r²SCAN+rVV10 run on N3≡Ga• dangling bond near the SiO2/Al0.25Ga0.75N polar-face interfaces, 0.6 Å into the Al0.25Ga0.75N from interface 1, the metal face, (0001), of Al0.25Ga0.75N against SiO2, total charge 0, reaction: among the atoms of Ga-H + H2O, a step that breaks Ga-H and O-H and forms Ga-O and H-H (remark: one path at one site in one model; not checked against measurements) finished: energy of the initial state with respect to a lone neutral passivated site and a free H2O molecule = -2.50 eV, final-state energy relative to the isolated neutral passivated site and gas-phase H2O = -1.54 eV
r²SCAN+rVV10 run on Si dangling bond back-bonded to three O atoms near the SiO2/Si(001) interface, 3.1 Å into the amorphous SiO2 from interface 1, total charge 0, reaction: Si-H + H2O → Si-OH + H2 (remark: one path at one site in one model; not checked against measurements) finished: energy of the initial state with respect to a lone neutral passivated site and a free H2O molecule = -0.62 eV, TS energy vs. isolated neutral passivated site + H2O(g) = 1.06 eV, final-state energy relative to the isolated neutral passivated site and gas-phase H2O = -1.35 eV
HSE06 hybrid DFT run on a Ge dangling bond (backed by two Si and one Ge) near the interface of SiO2 on relaxed Si0.5Ge0.5(001), 1.4 Å into the Si0.5Ge0.5 from interface 1, total charge 0, reaction: Ge-H + H2O → Ge-OH + H2 (remark: one path at one site in one model; not checked against measurements) finished: energy of the initial state with respect to a lone neutral passivated site and a free H2O molecule = 0.18 eV, TS energy vs. isolated neutral passivated site + H2O(g) = 1.84 eV, final-state energy relative to the isolated neutral passivated site and gas-phase H2O = 0.68 eV
RPBE run on trivalent silicon center bonded to one Si and two O atoms near the interface in SiO2-covered Si0.75Ge0.25(110) strained to match Si, 1.4 Å into the amorphous SiO2 from interface 1, total charge 0, reaction: Si-F + H2O → Si-OH + HF (remark: one path at one site in one model; an end point may not be fully relaxed; the reactants have a lower arrangement; not checked against measurements) finished: energy of the initial state with respect to a lone neutral passivated site and a free H2O molecule = 1.24 eV
HISS run on Ge dangling bond back-bonded to three O atoms near the GeO2/Ge(001) interface, 3.7 Å into the amorphous GeO2 from interface 2, total charge 0, reaction: Ge-Cl + H2O → Ge-OH + HCl (remark: one path at one site in one model; not checked against measurements) finished: energy of the initial state with respect to a lone neutral passivated site and a free H2O molecule = 0.22 eV, TS energy vs. isolated neutral passivated site + H2O(g) = 0.94 eV, final-state energy relative to the isolated neutral passivated site and gas-phase H2O = -0.21 eV
HISS run on As dangling bond (back-bonded to two Ga and one In) near the Al2O3/In0.5Ga0.5As(110) interface, 1.1 Å into the In0.5Ga0.5As from interface 2, the lower (110) face of In0.5Ga0.5As against Al2O3, total charge 0, reaction: As-H + H2O → As-OH + H2 (remark: one path at one site in one model; an end point may not be fully relaxed; the path dips below its start; not checked against measurements) finished: energy of the initial state with respect to a lone neutral passivated site and a free H2O molecule = -0.20 eV